Relaxed structures from a DFT study of Mg on Ga's site next to interstitial H in GaAs (F-43m)

They can include metastable forms and reference structures, such as a clean host or a free molecule. Learned potentials proposed many of the starting structures, and made any amorphous part.

A periodic cell (As128Ga127HMg), relaxed in HSE06:
257
Lattice="-11.367 11.367 11.367 11.367 -11.367 11.367 11.367 11.367 -11.367" pbc="T T T"
Mg 11.059 11.059 -11.013
Ga 11.409 8.49 -8.489
Ga 8.489 11.409 -8.489
As 7.108 7.108 -7.109
As 12.797 7.066 -7.065
As 9.95 9.95 -7.119
As 7.066 12.797 -7.065
Ga 5.688 5.688 -5.689
Ga 11.366 5.661 -5.661
Ga 8.532 8.532 -5.693
Ga 14.213 8.518 -5.672
Ga 5.661 11.366 -5.661
Ga 11.362 11.362 -5.684
Ga 8.518 14.214 -5.672
As 7.109 4.267 -4.267
As 18.471 4.26 -4.262
As 4.267 7.109 -4.267
As 9.945 7.106 -4.265
As 7.105 9.946 -4.265
As 12.787 9.944 -4.262
As 9.944 12.787 -4.262
As 4.26 18.471 -4.262
As 12.789 4.248 -4.249
As 4.248 12.789 -4.249
Ga 5.697 2.844 -2.845
Ga 11.367 2.833 -2.834
Ga 17.049 2.839 -2.841
Ga 2.844 5.697 -2.845
Ga 8.528 5.687 -2.843
Ga 14.208 5.679 -2.837
Ga 5.687 8.528 -2.843
Ga 11.366 8.523 -2.843
Ga 2.833 11.367 -2.834
Ga 8.523 11.367 -2.843
Ga 5.679 14.208 -2.837
Ga 2.839 17.049 -2.841
As 7.107 1.421 -1.422
As 12.79 1.417 -1.418
As 18.468 1.42 -1.421
As 4.277 4.277 -1.424
As 9.946 4.262 -1.422
As 15.629 4.262 -1.419
As 1.421 7.107 -1.422
As 7.109 7.11 -1.422
As 12.786 7.104 -1.421
As 4.262 9.946 -1.422
As 9.945 9.945 -1.423
As 1.417 12.79 -1.418
As 7.103 12.786 -1.421
As 4.261 15.629 -1.419
As 1.42 18.468 -1.421
Ga 11.367 0.001 0
Ga 17.053 -0.004 0.004
Ga 8.526 2.843 0
Ga 14.21 2.84 0.001
Ga 19.853 2.864 0.014
Ga 5.695 5.695 0.002
Ga 11.367 5.683 0
Ga 17.032 5.699 0.001
Ga 2.843 8.526 0
Ga 8.528 8.528 0.001
Ga 0.001 11.367 0
Ga 5.682 11.367 0
Ga 11.364 11.364 -0.002
Ga 2.84 14.21 0.001
Ga 5.699 17.033 0.001
Ga -0.004 17.053 0.004
Ga 2.864 19.853 0.014
Ga 2.893 2.893 0.065
As 7.102 -1.422 1.422
As 12.79 -1.416 1.416
As 18.486 -1.416 1.418
As 4.267 1.402 1.44
As 9.944 1.419 1.418
As 15.631 1.42 1.422
As 1.402 4.267 1.44
As 7.103 4.261 1.421
As 12.787 4.261 1.419
As -1.422 7.102 1.422
As 4.261 7.103 1.421
As 9.945 7.103 1.42
As 1.418 9.944 1.418
As 7.103 9.945 1.42
As 12.784 9.948 1.42
As -1.416 12.79 1.416
As 4.26 12.787 1.419
As 9.948 12.784 1.42
As 1.42 15.631 1.422
As -1.417 18.486 1.418
As 1.535 -1.512 1.514
As -1.512 1.535 1.514
Ga 5.686 -2.846 2.846
Ga 11.365 -2.83 2.83
Ga 17.059 -2.834 2.835
Ga 8.523 0.001 2.841
Ga 14.21 0.001 2.842
Ga 5.686 2.841 2.848
Ga 11.367 2.836 2.836
Ga 17.043 2.847 2.846
Ga -2.846 5.686 2.846
Ga 2.841 5.686 2.848
Ga 8.524 5.682 2.84
Ga 14.205 5.684 2.84
Ga 0 8.523 2.841
Ga 5.682 8.524 2.84
Ga 11.365 8.524 2.841
Ga -2.83 11.365 2.829
Ga 2.836 11.367 2.836
Ga 8.524 11.366 2.841
Ga 0.001 14.21 2.842
Ga 5.683 14.205 2.84
Ga 2.847 17.043 2.846
Ga -2.835 17.059 2.835
Ga 2.865 -0.023 2.891
Ga -0.023 2.865 2.891
As 12.79 -4.245 4.243
As -4.245 12.791 4.243
As 7.108 -4.266 4.265
As 4.293 -1.428 4.298
As 9.945 -1.419 4.261
As 15.631 -1.421 4.261
As 1.419 1.419 4.269
As 7.105 1.418 4.266
As 12.787 1.42 4.262
As -1.429 4.293 4.298
As 4.26 4.26 4.264
As 9.944 4.252 4.252
As 15.623 4.266 4.265
As -4.266 7.108 4.265
As 1.418 7.105 4.266
As 7.101 7.102 4.259
As 12.784 7.101 4.259
As -1.419 9.945 4.261
As 4.252 9.944 4.252
As 9.944 9.944 4.262
As 1.42 12.787 4.262
As 7.101 12.784 4.259
As -1.421 15.631 4.261
As 4.266 15.623 4.265
Ga 5.684 -5.685 5.684
Ga 8.525 -2.84 5.683
Ga 14.209 -2.838 5.679
Ga 5.701 -0.002 5.705
Ga 11.366 0.001 5.683
Ga 2.839 2.839 5.687
Ga 8.526 2.839 5.683
Ga 14.205 2.842 5.685
Ga -5.686 5.684 5.684
Ga -0.002 5.701 5.705
Ga 5.682 5.682 5.683
Ga 11.364 5.668 5.669
Ga -2.84 8.525 5.683
Ga 2.839 8.526 5.683
Ga 8.521 8.522 5.681
Ga 14.208 8.519 5.677
Ga 0.001 11.366 5.683
Ga 5.668 11.364 5.669
Ga -2.838 14.209 5.679
Ga 2.841 14.205 5.685
Ga 8.519 14.208 5.677
As 4.267 -4.268 7.113
As 9.945 -4.26 7.102
As 7.116 -1.422 7.118
As 12.787 -1.42 7.103
As 4.263 1.419 7.107
As 9.947 1.421 7.105
As -4.269 4.267 7.113
As 1.419 4.263 7.107
As 7.101 4.257 7.101
As 12.786 4.262 7.103
As -1.423 7.117 7.118
As 4.257 7.101 7.101
As 9.943 7.08 7.08
As -4.26 9.945 7.102
As 1.421 9.947 7.105
As 7.08 9.944 7.08
As 12.778 9.934 7.096
As -1.421 12.788 7.103
As 4.262 12.786 7.103
As 9.934 12.778 7.096
Ga 8.521 -5.68 8.523
Ga 5.685 -2.842 8.528
Ga 11.366 -2.84 8.522
Ga 2.84 -0.002 8.524
Ga 8.533 0.001 8.532
Ga -0.002 2.84 8.524
Ga 5.682 2.839 8.526
Ga 11.366 2.844 8.526
Ga -2.842 5.685 8.528
Ga 2.839 5.682 8.526
Ga 8.522 5.678 8.52
Ga -5.68 8.521 8.523
Ga 0.001 8.533 8.532
Ga 5.677 8.522 8.52
Ga 11.349 8.494 8.511
Ga 8.493 11.349 8.511
Ga -2.84 11.366 8.522
Ga 2.843 11.366 8.526
As 7.102 -4.262 9.948
As 4.261 -1.421 9.946
As 9.95 -1.423 9.949
As 1.416 1.416 9.944
As 7.105 1.421 9.947
As -1.421 4.261 9.946
As 4.25 4.25 9.945
As 9.946 4.264 9.945
As -4.262 7.102 9.948
As 1.421 7.106 9.947
As 7.071 7.071 9.938
As -1.423 9.95 9.949
As 4.264 9.946 9.945
As 9.873 9.873 9.858
As 9.936 -7.101 9.95
As -7.101 9.937 9.951
Ga 8.495 8.495 11.327
Ga 11.366 -5.68 11.363
Ga 2.835 -2.836 11.365
Ga 8.526 -2.844 11.366
Ga 5.684 -0.001 11.365
Ga -2.837 2.835 11.365
Ga 2.834 2.834 11.365
Ga 8.526 2.844 11.365
Ga -0.001 5.684 11.365
Ga 5.665 5.665 11.366
Ga -2.844 8.526 11.366
Ga 2.843 8.526 11.365
Ga -5.68 11.366 11.363
As 7.076 -7.077 12.791
As 4.25 -4.252 12.788
As 7.106 -1.422 12.785
As 4.263 1.421 12.785
As -4.253 4.25 12.788
As 1.421 4.264 12.785
As 7.108 4.266 12.785
As -7.077 7.076 12.791
As -1.422 7.106 12.785
As 4.266 7.108 12.785
Ga 5.683 -2.842 14.205
Ga 2.844 -0.001 14.204
Ga -0.001 2.844 14.204
Ga 5.689 2.843 14.2
Ga -2.842 5.683 14.205
Ga 2.843 5.689 14.2
As 4.263 -1.422 15.625
As 1.422 1.422 15.622
As -1.422 4.263 15.625
As 4.27 4.27 15.618
Ga 0.002 0.002 17.042
Ga 5.715 -0.006 17.016
Ga 2.847 2.847 17.027
Ga -0.006 5.715 17.016
As 4.31 1.432 18.419
As 1.432 4.31 18.419
Ga 2.931 -0.042 19.793
Ga -0.042 2.931 19.793
As 1.638 1.638 21.064
H 0.684 0.685 21.732

A periodic cell (As128Ga127HMg, charge -2), relaxed in HSE06:
257
Lattice="-11.367 11.367 11.367 11.367 -11.367 11.367 11.367 11.367 -11.367" pbc="T T T"
As 12.769 9.952 -9.941
Ga 11.379 8.501 -8.49
Mg 8.613 11.503 -8.389
H 9.792 12.765 -7.127
As 10.008 9.855 -7.038
Ga 8.871 13.754 -6.138
Ga 11.372 5.684 -5.677
Ga 8.556 8.501 -5.668
Ga 11.38 11.313 -5.656
Ga 5.734 16.993 -5.613
As 7.109 4.268 -4.269
As 12.79 4.257 -4.258
As 7.102 9.951 -4.278
As 9.95 7.078 -4.23
As 9.985 12.733 -4.209
As 4.226 12.809 -4.206
Ga 5.692 8.539 -2.855
Ga 5.734 14.28 -2.9
Ga 17.056 2.831 -2.831
Ga 2.847 5.691 -2.849
Ga 8.53 5.669 -2.825
Ga 14.214 5.676 -2.835
Ga 11.38 8.52 -2.838
Ga 2.819 11.381 -2.82
Ga 8.511 11.362 -2.83
Ga 2.844 17.059 -2.834
As 18.468 1.419 -1.409
As 9.946 4.249 -1.408
As 4.278 4.269 -1.436
As 15.631 4.257 -1.415
As 7.104 7.108 -1.424
As 12.792 7.097 -1.411
As 9.946 9.937 -1.419
As 4.262 9.952 -1.424
As 1.4 12.793 -1.403
As 7.088 12.803 -1.433
As 4.269 15.629 -1.429
As 1.416 18.476 -1.416
Ga 5.677 0.001 0.001
Ga 8.523 2.833 0.007
Ga 14.202 2.83 -0.003
Ga 2.858 2.851 -0.019
Ga 0.013 5.688 -0.006
Ga 5.688 5.69 -0.005
Ga 11.369 5.677 0.008
Ga 17.058 5.671 0.014
Ga 2.847 8.532 -0.005
Ga 8.529 8.522 0
Ga -0.011 11.37 0.01
Ga 5.685 11.38 -0.011
Ga 2.846 14.217 -0.007
Ga 8.525 14.207 -0.016
Ga -0.009 17.061 0.008
As 18.499 -1.402 1.439
As 4.257 1.42 1.419
As 9.946 1.417 1.425
As 15.618 1.42 1.406
As 18.469 4.248 1.426
As 1.468 4.288 1.396
As 7.102 4.262 1.421
As 12.789 4.262 1.425
As 4.276 7.12 1.418
As 9.944 7.102 1.425
As 15.629 7.101 1.426
As 1.419 9.946 1.421
As 7.108 9.955 1.414
As -1.428 12.792 1.428
As 4.261 12.789 1.419
As 1.423 15.631 1.418
As 7.102 15.629 1.412
As 4.258 18.473 1.421
Ga 5.677 -2.841 2.842
Ga 2.822 0.008 2.849
Ga 8.52 -0.001 2.84
Ga 14.215 0.001 2.842
Ga 5.674 2.842 2.84
Ga 11.369 2.841 2.845
Ga 0.013 2.869 2.787
Ga 2.856 5.698 2.832
Ga 8.523 5.682 2.845
Ga -0.001 8.52 2.84
Ga 5.693 8.537 2.838
Ga 11.356 8.536 2.844
Ga -2.841 11.364 2.846
Ga 2.841 11.369 2.84
Ga 8.526 11.371 2.838
Ga 0.001 14.215 2.842
Ga 5.691 14.204 2.837
Ga 2.858 17.034 2.845
Ga -2.842 17.067 2.842
Ga 16.97 2.888 2.856
Ga 14.186 5.706 2.856
As -1.382 4.317 4.208
As 18.468 -4.25 4.26
As 4.257 -1.422 4.261
As 9.946 -1.417 4.258
As 15.618 -1.435 4.262
As 1.396 1.419 4.26
As 7.098 1.419 4.261
As 12.789 1.423 4.264
As 18.228 1.435 4.276
As 4.257 4.263 4.263
As 9.944 4.262 4.265
As 15.593 4.319 4.283
As -4.279 7.092 4.278
As 1.425 7.106 4.262
As 7.102 7.107 4.264
As 12.767 7.123 4.268
As -1.423 9.942 4.263
As 4.265 9.95 4.262
As 9.939 9.953 4.266
As -4.26 12.789 4.26
As 1.419 12.788 4.263
As 7.107 12.786 4.264
As -1.419 15.636 4.261
As 4.275 15.615 4.264
As 1.452 18.442 4.266
Ga 17.056 -5.672 5.672
Ga 2.858 -2.86 5.693
Ga 8.523 -2.835 5.675
Ga 14.202 -2.844 5.671
Ga 5.674 -0.001 5.684
Ga 11.369 0.003 5.682
Ga 16.97 0.015 5.729
Ga 2.824 2.826 5.667
Ga 8.521 2.839 5.68
Ga 14.211 2.847 5.689
Ga -0.012 5.693 5.685
Ga 5.677 5.682 5.681
Ga 11.362 5.687 5.69
Ga -2.842 8.509 5.681
Ga 2.841 8.526 5.678
Ga 8.521 8.528 5.689
Ga -5.676 11.363 5.678
Ga -0.003 11.363 5.681
Ga 5.685 11.367 5.687
Ga -2.838 14.213 5.678
Ga 2.844 14.204 5.686
As -4.136 4.14 6.982
As 7.109 -7.11 7.109
As 12.79 -7.1 7.098
As 4.278 -4.278 7.11
As 15.631 -4.257 7.098
As 9.946 -4.249 7.091
As 1.468 -1.445 7.129
As 7.102 -1.42 7.104
As 12.789 -1.416 7.104
As 4.257 1.421 7.105
As 9.944 1.423 7.103
As 1.411 4.256 7.097
As 7.101 4.258 7.1
As 12.783 4.269 7.11
As -7.098 7.097 7.103
As -1.441 7.092 7.119
As 4.257 7.103 7.103
As 9.942 7.107 7.108
As -4.265 9.938 7.103
As 1.414 9.941 7.101
As 7.102 9.947 7.111
As -7.092 12.79 7.09
As -1.426 12.786 7.101
As 4.262 12.785 7.108
Ga 11.372 -8.519 8.526
Ga 8.53 -5.666 8.51
Ga 5.688 -2.846 8.531
Ga 11.369 -2.834 8.518
Ga 2.856 -0.01 8.54
Ga 8.523 0.004 8.523
Ga -0.012 2.844 8.535
Ga 5.677 2.84 8.523
Ga 11.362 2.849 8.528
Ga -2.925 5.632 8.473
Ga 2.829 5.675 8.517
Ga 8.517 5.68 8.522
Ga -5.692 8.519 8.531
Ga -0.014 8.514 8.519
Ga 5.676 8.522 8.53
Ga 11.358 8.533 8.536
Ga -8.509 11.371 8.509
Ga -2.847 11.361 8.522
Ga 2.836 11.358 8.522
Ga 8.525 11.368 8.541
Ga -5.673 14.212 8.514
Ga -0.004 14.203 8.524
As 9.95 -7.071 9.919
As 7.104 -4.266 9.949
As 12.792 -4.252 9.938
As 9.944 -1.416 9.943
As 1.425 1.421 9.948
As 7.102 1.422 9.948
As -1.441 4.277 9.933
As 4.257 4.262 9.944
As 9.942 4.267 9.948
As -4.263 7.101 9.942
As 1.415 7.101 9.943
As 7.104 7.096 9.937
As -7.109 9.947 9.947
As -1.425 9.943 9.945
As 4.256 9.95 9.943
As -9.915 12.792 9.917
As -4.264 12.786 9.945
As 1.412 12.783 9.94
As 4.276 -1.423 9.961
As 9.943 9.945 9.957
Ga 11.379 -11.332 11.343
Ga 8.556 -8.509 11.343
Ga 2.847 -2.847 11.374
Ga 8.529 -2.841 11.364
Ga -0.001 -0.001 11.362
Ga 5.693 -0.004 11.379
Ga 2.841 2.837 11.368
Ga 8.521 2.848 11.369
Ga -5.692 5.69 11.36
Ga -0.014 5.677 11.356
Ga 5.676 5.689 11.364
Ga -8.541 8.539 11.38
Ga -2.851 8.52 11.361
Ga 2.842 8.52 11.361
Ga 8.482 8.54 11.382
Ga 5.702 11.329 11.392
Ga -0.003 11.361 11.366
As 10.008 -9.88 12.696
As 9.946 -4.26 12.779
As 1.419 -1.421 12.788
As 7.108 -1.428 12.796
As -1.423 1.422 12.783
As 4.265 1.42 12.792
As 1.414 4.26 12.782
As 7.102 4.27 12.789
As -1.425 7.104 12.785
As 4.256 7.102 12.791
As 9.943 7.115 12.786
As -4.265 9.945 12.786
As 1.421 9.945 12.786
Ga 8.511 -5.672 14.203
Ga 5.685 -2.853 14.221
Ga 2.841 -0.002 14.211
Ga -0.003 2.84 14.204
Ga 5.685 2.846 14.208
Ga -2.847 5.681 14.203
Ga 2.836 5.681 14.2
Ga -0.003 8.525 14.202
Ga 5.702 8.551 14.17
As 4.261 -1.422 15.63
As 1.419 1.421 15.629
As -1.426 4.259 15.627
As 4.262 4.266 15.626
As -4.264 7.103 15.627
As 1.412 7.098 15.624
Ga 2.844 2.845 17.046
Ga -0.004 5.682 17.045
Ga 2.846 -2.848 17.059
Ga 0.001 0 17.056
Ga -2.838 2.837 17.054
Ga -5.673 5.672 17.053
As 1.423 -1.423 18.473
As -1.419 1.42 18.477

A periodic cell (As128Ga127HMg), relaxed in DD-r2SCAN (8.6% exact exchange):
257
Lattice="-11.3152 11.3152 11.3152 11.3152 -11.3152 11.3152 11.3152 11.3152 -11.3152" pbc="T T T"
Mg 11.05 11.051 -10.98
Ga 11.356 8.454 -8.451
Ga 8.454 11.357 -8.451
As 7.076 7.076 -7.075
As 9.904 9.905 -7.084
As 12.737 7.036 -7.033
As 7.035 12.738 -7.033
Ga 5.662 5.662 -5.662
Ga 8.493 8.493 -5.665
Ga 11.31 11.311 -5.655
Ga 11.314 5.637 -5.635
Ga 14.148 8.478 -5.644
Ga 5.636 11.315 -5.635
Ga 8.478 14.149 -5.644
As 7.075 4.248 -4.245
As 12.731 4.23 -4.229
As 18.387 4.241 -4.242
As 4.247 7.075 -4.245
As 9.899 7.073 -4.243
As 7.073 9.9 -4.243
As 12.728 9.899 -4.24
As 4.229 12.731 -4.229
As 9.898 12.729 -4.24
As 4.24 18.387 -4.242
Ga 5.669 2.83 -2.831
Ga 11.315 2.821 -2.82
Ga 16.972 2.826 -2.826
Ga 2.829 5.669 -2.831
Ga 8.488 5.661 -2.828
Ga 14.144 5.653 -2.823
Ga 5.66 8.489 -2.828
Ga 11.314 8.484 -2.828
Ga 2.821 11.316 -2.82
Ga 8.484 11.314 -2.828
Ga 5.652 14.144 -2.823
Ga 2.826 16.973 -2.826
As 7.074 1.414 -1.414
As 12.732 1.412 -1.41
As 18.386 1.414 -1.413
As 4.243 4.243 -1.413
As 9.9 4.243 -1.414
As 15.558 4.242 -1.411
As 1.414 7.075 -1.414
As 7.072 7.072 -1.414
As 12.728 7.071 -1.413
As 4.242 9.9 -1.414
As 9.898 9.898 -1.414
As 1.411 12.732 -1.411
As 7.071 12.728 -1.413
As 4.241 15.559 -1.411
As 1.414 18.386 -1.413
Ga 11.315 0.003 0.001
Ga 16.976 -0.002 0.005
Ga 8.487 2.83 0.001
Ga 14.146 2.827 0.003
Ga 19.764 2.853 0.016
Ga 5.661 5.661 0.002
Ga 11.315 5.657 0.001
Ga 2.83 8.487 0.001
Ga 8.485 8.486 0.002
Ga 0.002 11.316 0.001
Ga 5.656 11.315 0.001
Ga 11.311 11.312 -0.001
Ga 2.826 14.146 0.003
Ga -0.003 16.977 0.005
Ga 2.853 19.764 0.016
Ga 2.863 2.863 0.077
As 7.069 -1.415 1.417
As 12.732 -1.408 1.41
As 18.401 -1.409 1.414
As 4.248 1.391 1.439
As 9.899 1.413 1.413
As 15.56 1.414 1.417
As 1.391 4.248 1.438
As 7.069 4.24 1.415
As 12.729 4.241 1.414
As -1.416 7.07 1.417
As 4.24 7.069 1.415
As 9.899 7.07 1.415
As 1.412 9.899 1.413
As 7.07 9.899 1.415
As 12.725 9.903 1.415
As -1.408 12.733 1.41
As 4.241 12.73 1.414
As 9.902 12.726 1.415
As 1.414 15.56 1.417
As -1.41 18.402 1.414
As 1.532 -1.504 1.509
As -1.504 1.532 1.509
Ga 5.66 -2.833 2.835
Ga 11.313 -2.815 2.817
Ga 16.981 -2.821 2.824
Ga 8.484 0.001 2.829
Ga 14.145 0.001 2.831
Ga 5.659 2.828 2.837
Ga 11.315 2.824 2.825
Ga 16.966 2.834 2.834
Ga -2.834 5.661 2.835
Ga 2.828 5.66 2.837
Ga 8.484 5.656 2.828
Ga 14.141 5.658 2.828
Ga 0.001 8.485 2.829
Ga 5.655 8.485 2.828
Ga 11.313 8.486 2.829
Ga -2.816 11.313 2.816
Ga 2.823 11.316 2.825
Ga 8.485 11.314 2.829
Ga 0.001 14.146 2.831
Ga 5.657 14.141 2.828
Ga -2.821 16.982 2.824
Ga 2.833 16.967 2.834
Ga 2.854 -0.026 2.884
Ga -0.027 2.855 2.884
As 7.076 -4.246 4.247
As 12.732 -4.223 4.222
As 9.9 -1.412 4.242
As 15.56 -1.414 4.244
As 7.073 1.412 4.249
As 12.729 1.414 4.244
As 4.24 4.241 4.247
As 9.898 4.234 4.235
As 15.552 4.247 4.247
As -4.247 7.077 4.247
As 1.411 7.073 4.249
As 7.069 7.069 4.241
As 12.726 7.069 4.24
As -1.412 9.9 4.242
As 4.233 9.899 4.235
As 9.899 9.899 4.243
As -4.224 12.733 4.222
As 1.414 12.73 4.244
As 7.068 12.726 4.24
As -1.415 15.56 4.244
As 4.246 15.552 4.247
As 4.276 -1.424 4.285
As 1.413 1.413 4.252
As -1.424 4.276 4.285
Ga 11.312 5.644 5.645
Ga 5.643 11.313 5.645
Ga 5.658 -5.659 5.66
Ga 8.487 -2.826 5.658
Ga 14.144 -2.825 5.655
Ga 5.676 -0.001 5.682
Ga 11.314 0.001 5.658
Ga 2.826 2.826 5.664
Ga 8.487 2.827 5.659
Ga 14.14 2.829 5.661
Ga -5.66 5.659 5.66
Ga -0.002 5.676 5.682
Ga 5.656 5.657 5.659
Ga -2.826 8.487 5.659
Ga 2.826 8.487 5.659
Ga 8.483 8.483 5.657
Ga 14.143 8.48 5.651
Ga 0.001 11.315 5.658
Ga -2.826 14.144 5.655
Ga 2.829 14.141 5.661
Ga 8.48 14.144 5.651
As 4.247 -4.249 7.083
As 9.9 -4.24 7.07
As 7.085 -1.415 7.088
As 12.729 -1.414 7.072
As 4.244 1.414 7.077
As 9.902 1.415 7.074
As -4.25 4.248 7.083
As 1.413 4.244 7.077
As 7.069 4.238 7.071
As 12.728 4.244 7.072
As -1.416 7.086 7.088
As 4.238 7.07 7.071
As 9.899 7.05 7.05
As -4.241 9.901 7.07
As 1.414 9.903 7.074
As 7.05 9.9 7.05
As 12.72 9.89 7.063
As -1.414 12.73 7.072
As 4.243 12.728 7.072
As 9.889 12.721 7.063
Ga 8.482 -5.654 8.484
Ga 5.659 -2.829 8.491
Ga 11.314 -2.827 8.484
Ga 2.827 -0.002 8.487
Ga 8.495 0.001 8.496
Ga -0.002 2.828 8.487
Ga 5.656 2.827 8.489
Ga 11.314 2.831 8.488
Ga -2.829 5.66 8.491
Ga 2.827 5.657 8.489
Ga 8.483 5.654 8.483
Ga -5.654 8.483 8.484
Ga 0.001 8.495 8.496
Ga 5.653 8.484 8.483
Ga 11.296 8.46 8.475
Ga -2.827 11.315 8.484
Ga 2.831 11.315 8.488
Ga 8.459 11.297 8.475
As 9.836 9.837 9.824
As 9.892 -7.069 9.904
As 7.07 -4.242 9.904
As 4.242 -1.414 9.902
As 9.905 -1.416 9.906
As 1.409 1.409 9.9
As 7.074 1.415 9.903
As -1.415 4.243 9.902
As 4.232 4.233 9.901
As 9.901 4.246 9.901
As 7.042 7.043 9.895
As -4.243 7.071 9.904
As 1.415 7.074 9.903
As -7.07 9.893 9.904
As -1.417 9.906 9.906
As 4.246 9.902 9.901
Ga 11.313 -5.654 11.312
Ga 5.639 -5.642 11.317
Ga 2.821 -2.823 11.314
Ga 8.487 -2.831 11.316
Ga 5.659 -0.001 11.314
Ga -2.824 2.822 11.314
Ga 2.821 2.821 11.314
Ga 8.488 2.832 11.314
Ga -5.642 5.64 11.317
Ga 5.641 5.642 11.315
Ga -0.001 5.659 11.314
Ga -2.831 8.488 11.316
Ga 2.831 8.488 11.314
Ga 8.461 8.461 11.28
Ga -5.654 11.314 11.312
As 7.043 -7.043 12.734
As 4.231 -4.233 12.73
As 7.074 -1.415 12.728
As 4.244 1.415 12.727
As -4.233 4.231 12.73
As 1.414 4.245 12.728
As 7.076 4.248 12.727
As -7.043 7.044 12.734
As -1.416 7.074 12.728
As 4.247 7.077 12.727
Ga 5.657 -2.829 14.141
Ga 2.831 -0.001 14.139
Ga -0.001 2.832 14.139
Ga 5.664 2.831 14.135
Ga -2.829 5.657 14.141
Ga 2.83 5.665 14.135
As 4.251 4.251 15.546
As 4.243 -1.416 15.554
As 1.415 1.416 15.551
As -1.416 4.244 15.554
Ga 5.692 -0.006 16.936
Ga 2.835 2.835 16.948
Ga -0.007 5.692 16.936
Ga 0.002 0.003 16.964
As 4.295 1.426 18.33
As 1.426 4.295 18.33
Ga 2.923 -0.039 19.696
Ga -0.04 2.923 19.696
As 1.617 1.618 20.963
H 0.626 0.625 21.507
